scalar-relativistic LDA run on single gas-phase pair of neutral Mg atoms, lowest-energy electronic solution found, vs. two non-interacting atoms (remark: not checked against measurements) finished: interatomic potential at 0.35 Å = 966.4 eV, interatomic potential at 0.4 Å = 692.8 eV, interatomic potential at 0.45 Å = 516.4 eV, interatomic potential at 0.5 Å = 400.1 eV, interatomic potential at 0.6 Å = 263.2 eV, interatomic potential at 0.7 Å = 160.3 eV
ωB97X-D3(BJ) run on gaseous Al(OMe)⁺, doublet, cation of: methoxoaluminium finished: zero-point vibrational energy = 1.154 eV, lowest vibrational frequency in the harmonic approximation = 119 cm^-1, maximum harmonic vibrational wavenumber = 3196 cm^-1
optB88-vdW//r2SCAN+rVV10 run on bare Mo(110), reaction MoCl5 → MoCl4* + Cl* at a full inhibitor layer of aniline (bound by aniline → C6H6N* + ½ H2; 2.6 per nm²), less one molecule per cell,, 1.54 nm² cell (remark: not checked against measurements) finished: reaction energy with the products still adsorbed, referenced to the separated reactants = -5.77 eV
r2SCAN+rVV10 run on β-Si3N4(0001) with 6.0 NH2 and 6.0 NH per nm², band of the bend of NH bonded to two Si (the lower in wavenumber of 2 such; one mode per cell) at the reacting site before the step N-H* + SiMe2(NMe2)2 → N-SiMe(NMe2)2* + CH4, 1.5 nm² cell (remark: less sure, as it couples to atoms that were held) finished: fraction of the band's vibrational character from the assigned motion = 80 %
transition-state theory with Eckart tunneling on r2SCAN-D4//ωB97X-D3(BJ) run on the gas-phase addition WO2Cl2 + N2H4 → WO(NH2NH)(OH)Cl2 (remark: not checked against measurements; may be far slower at low pressure) finished: log10 of the high-pressure-limit rate constant (cm³ molecule⁻¹ s⁻¹) at 100 °C = -18.2, log10 of the high-pressure-limit rate constant (cm³ molecule⁻¹ s⁻¹) at 200 °C = -17.6, log10 of the high-pressure-limit rate constant (cm³ molecule⁻¹ s⁻¹) at 300 °C = -17.2, log10 of the high-pressure-limit rate constant (cm³ molecule⁻¹ s⁻¹) at 400 °C = -16.8
PBEsol run on monoclinic (P21/c) ZrO2 with Y on 6.25% of the cation sites and compensating vacancies on 1.56% of the O sites, clamped to the polar phase's (111) plane at +1% biaxial strain, in its own lowest orientation, one quasi-random Zr30Y2O63 cell (remark: not checked against measurements) finished: computed E_gap (counting any defect levels) = 3.54 eV
CCSD(T)//ωB97X-D3(BJ) run on dissociative (e,2e) reaction of gas-phase AuBr₃ leading to neutral AuBr₂ and the Br⁺ ion (remark: not checked against measurements; includes a large, rough spin-orbit shift) finished: thermodynamic threshold energy at 0 K = 12.60 eV
r2SCAN+rVV10//rev-vdW-DF2 run on CO adsorbed on Si-terminated C49-TiSi2(021) (axes a < c < b) (remark: the same calculation in rev-vdW-DF2 missed its lab check on binding energies) finished: adsorption free energy in the harmonic approximation at 200 °C and 10 Pa = 0.01 eV, adsorption free energy in the harmonic approximation at 300 °C and 10 Pa = 0.24 eV, adsorption free energy in the harmonic approximation at 400 °C and 10 Pa = 0.47 eV
r2SCAN run on scandium trialuminide (Al₃Sc) (space group Pm3̄m, #221), vacancy-mediated Li diffusion, Al sublattice, paired with V_Al, rich limits at the elemental references or the onset of spontaneous vacancy formation, other compounds not considered (remark: this method missed its lab check; diffusion in real samples may be far faster) finished: Ea for diffusion, equilibrium cv, Al-rich = 2.69 eV, Ea for diffusion, equilibrium cv, Sc-rich = 2.04 eV
B2GP-PLYP-D3(BJ)//ωB97X-D3(BJ) run on gas-phase dissociation SiH(OMe)3 → Si(OMe)3 + H (remark: not checked against measurements) finished: bond dissociation energy D_0 = 4.04 eV
ωB97M(2)//PBE0-D3(BJ) run on gas-phase reaction [Zn(NEt2)2]2 → 2 Zn(NEt2)2 (remark: not checked against measurements) finished: enthalpy of dissociation at 298 K = 145.9 kJ mol⁻¹
RPBE//rev-vdW-DF2 run on reaction IrCl₃* + Al* → IrCl₂* + AlCl* on the Ir(111) surface (remark: this method puts whole depositions too far uphill; a bond is so stretched that an adsorbate may be little more than its pieces) finished: reaction energy for separately adsorbed reactants and products = -1.73 eV
r2SCAN run on Ba_i in CDO (SiCOH), CH3/Si = 2/3, for q = 0, averaged over cells with only the lowest-energy site of each counted (remark: not checked against measurements; the glass is a bond-switching model) finished: solution energy with bulk barium as the reference state = -0.07 eV, E_sol vs. isolated Ba atom = -2.08 eV
harmonic transition-state theory on r2SCAN+rVV10//rev-vdW-DF2 run on MoSi₂(101̄1) surface reaction MoO₂I* → MoO₂* + I* (hexagonal crystal structure, Si-terminated slab) (remark: the same calculation in rev-vdW-DF2 missed its lab check on barriers; the barrier may be too low, as DFT didn't follow the whole path) finished: 200 °C forward rate constant, log10(k/s⁻¹) = 4.6, 300 °C forward rate constant, log10(k/s⁻¹) = 5.9, 400 °C forward rate constant, log10(k/s⁻¹) = 6.9
HSE06 on r2SCAN geometries run on amorphous In-Ga-Zn oxide (In:Ga:Zn = 4:2:3), In atom (bonded to 6 O; 3.61 Å from the defect) at interstitial H (charge -1; as a hydroxyl; nearest metals Zn at 2.4 Å, Zn at 2.6 Å, Ga at 2.7 Å, In at 2.8 Å and In at 2.8 Å) (remark: such values missed their lab check, which had only other elements; a learned potential made the glass; metals trap two of the electrons, and in HSE06 such forms are almost never as stable as charge +1; the sign means little, as η is near 1) finished: C_Q(¹¹⁵In) = 193 MHz
r2SCAN+rVV10 run on polar orthorhombic HfO₂ (space group 29) with cation-site Co at 9.38% and compensating O vacancies on 4.69% of the O sublattice, zero external stress, single Hf₂₉Co₃O₆₁ SQS cell, concerted ferroelectric switching via tetragonal geometry finished: mean anion shift relative to the cation sublattice = 0.467 Å, effective charge of an anion over its travel = -1.95 e
r2SCAN+rVV10 run on Si dangling-bond centre with three Si neighbours near the interface of SiO₂ and Si₀.₇₅Ge₀.₂₅(001) strained to Si, 0.8 Å into the Si0.75Ge0.25 from interface 2, total charge 0, reaction: Si-H + H′2 → Si-H′ + HH′ (remark: one path at one site in one model; the same calculation in HSE06 missed its lab check) finished: forward activation energy = 2.45 eV, activation energy of the reverse reaction = 2.45 eV, reaction energy, ΔE = 0.00 eV
PBE0-D3(BJ)//ωB97X-D3(BJ) run on the gas-phase ion-pair formation e⁻ + CdF → Cd⁺ + F⁻ + e⁻ (remark: not checked against measurements) finished: thermodynamic threshold energy at 0 K = 8.06 eV
HSE06 run on interstitial H near the interface of HfO2/SiO2 on Si(110), 2.3 Å into the amorphous HfO2 from interface 3, the second interface of SiO2 with HfO2, bonded to 1 O at charge +1, bonded to 3 Hf at charge -1 (remark: one site in one model; one charge is only metastable; its depth differs with its charge; this method missed its lab check; includes rebonding) finished: offset ΔQ of the potential energy minima in the configuration coordinate diagram, +1/0 = 5.2 amu^½ Å
LAK on r2SCAN geometries run on amorphous phase of In-Ga-Zn-O with 10:1:1 cation stoichiometry, O atom (bonded to 2 In and 1 Ga at 1.82 to 2.10 Å), quenched sample no. 2, free of defects (remark: such values missed their lab check; a learned potential made the glass) finished: nuclear quadrupole coupling constant C_Q of ¹⁷O = 4.66 MHz
PBEsol ΔSCF on r2SCAN+rVV10 geometries run on α-cristobalite SiO2(101) with 4.9 single silanols per nm², O atom (in a molecule with no bond to the surface; bonded to C; one of 2 alike) of intact adsorbed CoCp(CO)2, coverage 0.61 per nm² (remark: its lab check passed, but had no case like this) finished: O 1s XPS peak position on a binding-energy scale zeroed at the adsorbate-free surface's vacuum level and calibrated with one measured line = 539.44 eV, XPS chemical shift of O 1s from the substrate component = 1.50 eV
rev-vdW-DF2 run on decomposition of surface-bound CCHCHCHC(C)CHC to surface-bound CCHC(C)CHCHCC and hydrogen adatom on Ru(0001) finished: length of the breaking C-H bond in the transition state = 1.46 Å, magnitude of the TS imaginary frequency with the slab atoms held fixed = 814 cm^-1, net adsorbate charge at the transition state from Bader analysis = -1.41 e, ZPE difference between transition state and initial state = -0.16 eV
r2SCAN with semicore states run on amorphous In-Ga oxide (In:Ga = 1:1), O atom (bonded to 1 In and 2 Ga at 1.81 to 2.10 Å), defect-free, quenched sample 3 (remark: such values missed their lab check; a learned potential made the glass; the sign means little, as η is near 1) finished: nuclear quadrupole coupling constant C_Q of ¹⁷O = 3.19 MHz
HSE06 on r2SCAN geometries run on additional copper atom in the amorphous Zn₂SiO₄ matrix, averaged over the lowest-energy site in each cell (remark: not checked against measurements; a learned potential made the glass) finished: (2+/1+) double donor level above the valence band = 2.14 eV
PBEsol at r2SCAN's lattice run on elemental silicon (Si), H–Ge defect pair (Hᵢ–Ge_Si), charge +1, nearly C3v symmetry, local vibrational mode: the only one, an asymmetric Si-H-Ge stretch (remark: the structure may be metastable in r2SCAN; rough, as the stretch pulls hard on its neighbours) finished: harmonic wavenumber for a supercell of 64 lattice sites with single-k-point sampling = 1954 cm^-1
ωB97M-V/SMD//B3LYP-D4 with no outer waters run on aqueous [CuF2]⁻, linear, singlet finished: IAO charge on Cu = 0.73 e, mean IAO charge of the coordinated fluorine atoms = -0.86 e
ωB97M-V/SMD//B3LYP-D4 with no outer waters run on [In(C₆H₄NO₂)(H₂O)₄]2+ cation in aqueous media, octahedral, singlet, ligand bound by 1 carboxyl O and 1 ring N; ligand, in any protonation state: picolinate finished: Wiberg bond order of the In–O(carboxyl) bond = 0.38, WBI between In and the donor N atom in the ligand ring = 0.38, WBI_min(In–OH2) = 0.30, maximum In–OH₂ Wiberg bond index = 0.32
transition-state theory on r2SCAN+rVV10 run on amorphous HfO₂ with 6.7×10¹⁴ OH/cm², reaction CH3O3S* + H* → MeSO3H at a full inhibitor layer of methanesulfonic acid (bound by MeSO3H + OH* → CH3SO3* + H2O; 4.2 per nm²), supercell area of 1.19 nm² (remark: this method missed its lab check on layers' densities and losses; a higher saddle may lie on the way; one patch of a glass that a learned potential made; the loss may only thin the layer) finished: log10 of the net rate per site in s⁻¹ at 150 °C, for this reaction in the absence of competing ones = -8.7, log10 of the net rate per site in s⁻¹ at 250 °C, for this reaction in the absence of competing ones = -3.5, log10 of the net rate per site in s⁻¹ at 350 °C, for this reaction in the absence of competing ones = 0.1, log10 of the net rate per site in s⁻¹ at 450 °C, for this reaction in the absence of competing ones = 2.6
r2SCAN+rVV10 run on Al-doped polar orthorhombic (Pca2_1) ZrO₂ with Al on 6.25% of cation sites, compensating vacancies on 1.56% and uncompensated vacancies on 3.12% of the O sites, at zero stress, single quasirandom Zr₃₀Al₂O₆₁ supercell without domain walls, tensor axes: 1 long axis, 3 along P (P = 0 in fluorite) (remark: not checked against measurements) finished: C11 = 340 GPa, C22 = 370 GPa, C33 = 365 GPa, C23 = 129 GPa, C13 = 111 GPa, C12 = 140 GPa
LDA run on non-polar Pbcn phase of HfO₂ with 3.12% of the cations replaced by Ti, zero stress, one Hf₃₁TiO₆₄ special quasirandom structure (SQS) (remark: not checked against measurements) finished: energy relative to the polar orthorhombic Pca2_1 phase = 112.8 meV per formula unit
r2SCAN run on TiAl3 (space group I4/mmm), O trapped at a vacancy of Al, the lowest of the inequivalent Al sites, O next to 2 Al and 2 Ti, including the vacancy's formation, O taken from H2O with release of H2, removed Al referred to the pure element (remark: not checked against measurements) finished: heat of solution without zero-point correction = 1.42 eV, dissolution energy including zero-point vibrational energy = 1.19 eV
a collision-limit estimate on ωB97M(2)//PBE0-D3(BJ) run on the gas-phase reaction Ga(OAc) → Ga + OAc (remark: not checked against measurements) finished: log10(k∞,max/s⁻¹) at 200 °C = -34.4, log10(k∞,max/s⁻¹) at 300 °C = -25.5, log10(k∞,max/s⁻¹) at 400 °C = -19.3